First-principles data

| crystal | case | functional | remark | ΔE w.r.t. AbbA BaaB stacking [meV per unit cell] |
|---|---|---|---|---|
| antiparallel (AP) GaSe-type AlTe bilayer, stacked AbbA CbbC from bottom to top | stacking order: bottom → top, anions: uppercase | HSE06-D3(BJ) on r²SCAN+rVV10 geometries | not checked against measurements; sensitive to the layer spacing, which this method didn't relax | -2.18 |